DFT results

HfAl2MgO6 (R3); RPA@r2SCAN; ΔHf -3.38 eV per atom
ε-Ni3N; DFT-PBEsol; ΔHf -0.05 eV per atom
LaSb (P4/mmm); DFT-HSE06 (remark: doubtful: it relaxed to a cell whose proportions differ from the given one's by over 8%); ΔHf -1.20 eV per atom [observed: LaSb (NaCl type, Fm-3m): formation enthalpy = -70.8 kcal/mol]
Cu2Ce2O2TeS (Imma); DFT-PBEsol; ΔHf -1.87 eV per atom
NaSrRhF6 (P312); DFT-r2SCAN; ΔHf -2.92 eV per atom
PtRh3V2 (Cmmm); DFT-PBEsol; ΔHf -0.43 eV per atom
WTl2F6 (P-3m1); DFT (LDA); ΔHf -2.42 eV per atom
SnCs2IClBr2 (Pm); DFT-HSE06; ΔHf -1.39 eV per atom
Re3TiS4Se4 (P3m1); r2SCAN+D3(BJ); ΔHf -0.54 eV per atom
In3Rh2Fe (P4/mmm); DFT-r2SCAN (remark: not the ground state); ΔHf -0.24 eV per atom
NaSbV4O12 (P-1); DFT-PBEsol; ΔHf -2.22 eV per atom
Bi2Hf3Sb (Cmcm); DFT-HSE06 (remark: doubtful: it includes the strain energy of another functional's geometry); ΔHf -0.44 eV per atom
Ta2PtTe5Se (Cm); r2SCAN+rVV10; ΔHf -0.44 eV per atom
Mn2TaP2 (I4/mmm); SevenNet-l3i5 (machine-learned potential) (remark: doubtful: it relaxed to a cell whose proportions differ from the given one's by over 8%); ΔHf -0.52 eV per atom
Au5Fe2Si (Pbam); optB88-vdW (remark: not the ground state; doubtful: it includes the strain energy of another functional's geometry); ΔHf 0.21 eV per atom
MnScCsCl6 (P312); DFT-PBEsol; ΔHf -1.81 eV per atom